DFT results

Crystal, Symmetry, Case, Method, Remark, Result, experimental value
(11-20)-oriented In2PAs surface, "R3m, rhombohedral", 8.6 Å thick, HSE06 hybrid DFT, -, calculated energy band gap 1.63 eV, -
Au3Li, Pm-3m, "(111) surface, 4.6 Å film", PET-OMAD-S (machine-learned potential), -, surface energy 0.87 J/m^2, -
trigonal Se, P3121, -, r2SCAN+D3(BJ), -, unit-cell edge length c 5.021 Å, "a = 4.36, c = 4.96 Å (γ)"
(10-10)-oriented cesium calcium bromide surface, "P6_3/mmc, hexagonal", 6.7 Å thick, r2SCAN meta-GGA, -, average distance from each atom to its closest neighbor 3.034 Å; distance between the top and bottom atomic planes of the slab 4.513 Å; shortest interatomic distance 2.874 Å, -
(110)-oriented MgCdS2 surface, "P4/mmm, tetragonal", 10.6 Å thick, SevenNet-l3i5 (machine-learned potential), -, surface energy 0.25 J/m^2, -
(100)-oriented HZO surface, "I-4m2, tetragonal", 8.0 Å thick, r2SCAN+SOC, -, electron affinity 2.52 eV, -
(0001)-oriented Tl3Pb surface, "P6_3/mmc, hexagonal", 11.2 Å thick, DFT-LDA, -, surface energy 0.43 J/m^2, -
ZrTiSi2, "Pmn2_1, orthorhombic", -, r2SCAN meta-GGA, -, electronic DOS in a window of about ±0.2 eV centered on the Fermi energy 0.266 states/eV per atom, -
KO4I, "I4_1/a, tetragonal", "Se at the I position (SeI), substitution level 1/4", HSE06@PBE, -, calculated largest spacing between adjacent energy levels near the Fermi level 2.637 eV; calculated HOMO-LUMO energy gap ΔEHL 1.001 eV; cell spin magnetic moment 1 μ_B; largest atomic spin magnetic moment 0.145 μ_B, -
(110)-oriented FeCoPtNi surface, "P4mm, tetragonal", 5.5 Å thick, r2SCAN meta-GGA, -, net magnetic moment μ 1.55 μB per atom, -
PtNiGeSi, Pm, "Co substituting for Pt (next to 2 Ge, 2 Ni, 2 Pt and 4 Si), 1 in 8", DFT (PBE), -, lattice parameter a 5.413 Å; lattice parameter b 3.548 Å; unit-cell edge length c 5.984 Å; avg. dopant–NN distance (10 neighbors) 2.576 Å; volume change per atom -1.517 %, -
(11-20)-oriented Pb3SSeTe surface, "P3m1, trigonal", 8.9 Å thick, r2SCAN meta-GGA, -, ionization potential (IP) 4.98 eV, -
(110)-oriented MoCoSi surface, "F-43m, cubic", 7.8 Å thick, DFT (PBE), -, surface energy 1.84 J/m^2, -
(110)-oriented zinc-blende iron mononitride surface, "F-43m, cubic", 8.9 Å thick, DFT-LDA, doubtful, electron work function 5.33 eV, -
NiIBr, -, 2D sheet, DFT-LDA, doubtful, electron work function 5.07 eV, -
La2MnFeSi2, "P-4m2, tetragonal", -, DFT (PBEsol), -, volumetric mass density 6.332 g/cc; average distance from each atom to its closest neighbor 2.572 Å; mean bond length at the Fe site for 4-fold coordination 2.343 Å; mean bond length at the Mn site for 4-fold coordination 2.343 Å, -